DFT results

crystal, symmetry, theory, result
AlBa3HO4, Pnma, r²SCAN, average QTAIM charge of Ba 1.52 e; average QTAIM charge of Al 2.52 e; average QTAIM charge of O -1.59 e; average QTAIM charge of H -0.72 e
Tc2LiNa3O6, C2/m, r²SCAN, average QTAIM charge of Na 0.87 e; average QTAIM charge of Li 0.90 e; average QTAIM charge of Tc 2.03 e; average QTAIM charge of O -1.26 e
C10H18N4O3, Cmcm, r2SCAN+rVV10, average QTAIM charge of C 0.23 e; average QTAIM charge of H 0.25 e; average QTAIM charge of O -1.28 e; average QTAIM charge of N -0.76 e
Zn7V6, R-3m, r²SCAN, average QTAIM charge of V 0.58 e; average QTAIM charge of Zn -0.50 e
C26H34N2O4, P1, r2SCAN+rVV10, average QTAIM charge of C 0.16 e; average QTAIM charge of H 0.04 e; average QTAIM charge of O -0.97 e; average QTAIM charge of N -0.76 e
NbGa2, I41/amd, r²SCAN, average QTAIM charge of Nb 0.74 e; average QTAIM charge of Ga -0.37 e
InFeBa2O6, Fm-3m, r2SCAN+U, average QTAIM charge of Ba 1.59 e; average QTAIM charge of Fe 1.99 e; average QTAIM charge of In 1.97 e; average QTAIM charge of O -1.19 e
Ga2In4Ca, P4/nbm, r²SCAN, average QTAIM charge of Ca 1.39 e; average QTAIM charge of In -0.07 e; average QTAIM charge of Ga -0.56 e
CaInAl, Pnma, r²SCAN, average QTAIM charge of Ca 1.34 e; average QTAIM charge of In -1.40 e; average QTAIM charge of Al 0.06 e
Ga4Ru4Ba3, I-43m, r²SCAN, average QTAIM charge of Ba 1.16 e; average QTAIM charge of Ru -0.68 e; average QTAIM charge of Ga -0.19 e
ZnRuNiZr, Pmmm, r²SCAN, average QTAIM charge of Zr 1.54 e; average QTAIM charge of Ni -0.59 e; average QTAIM charge of Ru -0.96 e; average QTAIM charge of Zn 0.01 e
Sn2Au3Sr, C2/m, r²SCAN, average QTAIM charge of Sr 1.43 e; average QTAIM charge of Au -0.71 e; average QTAIM charge of Sn 0.36 e
Ti3Ni4Bi2Sb2, I-42m, r²SCAN, average QTAIM charge of Ti 1.39 e; average QTAIM charge of Ni -0.75 e; average QTAIM charge of Bi -0.32 e; average QTAIM charge of Sb -0.26 e
Mn2Ba2CsH11, I4/mmm, r²SCAN, average QTAIM charge of Cs 0.82 e; average QTAIM charge of Ba 1.43 e; average QTAIM charge of Mn 1.19 e; average QTAIM charge of H -0.55 e
Zn2Zr5, C2/c, r²SCAN, average QTAIM charge of Zr 0.51 e; average QTAIM charge of Zn -1.27 e
InAgTi, Cmcm, r²SCAN, average QTAIM charge of Ti 1.00 e; average QTAIM charge of Ag -0.59 e; average QTAIM charge of In -0.40 e
BaSrEuBiO6, P-1, r²SCAN, average QTAIM charge of Ba 1.57 e; average QTAIM charge of Sr 1.64 e; average QTAIM charge of Eu 2.06 e; average QTAIM charge of Bi 2.57 e; average QTAIM charge of O -1.31 e
AuPd9Sb2, P4/mmm, r²SCAN, average QTAIM charge of Pd -0.13 e; average QTAIM charge of Au -0.21 e; average QTAIM charge of Sb 0.70 e
Hf6MnGa2, P-62m, r²SCAN, average QTAIM charge of Hf 0.88 e; average QTAIM charge of Mn -1.97 e; average QTAIM charge of Ga -1.66 e
Y12MgCu6, Im-3, r²SCAN, average QTAIM charge of Mg -1.90 e; average QTAIM charge of Cu -1.84 e
Pt2Mg5, Ibam, r²SCAN, average QTAIM charge of Mg 1.52 e; average QTAIM charge of Pt -3.79 e
HfTa2Ru3, P4/mmm, r²SCAN, average QTAIM charge of Hf 1.55 e; average QTAIM charge of Ta 1.20 e; average QTAIM charge of Ru -1.32 e
Al5Ga4Zn, Pmmm, r²SCAN, average QTAIM charge of Zn -0.51 e; average QTAIM charge of Ga -0.53 e; average QTAIM charge of Al 0.53 e
AcMgOsO6, P312, r²SCAN, average QTAIM charge of Mg 1.76 e; average QTAIM charge of Ac 2.42 e; average QTAIM charge of Os 2.79 e; average QTAIM charge of O -1.16 e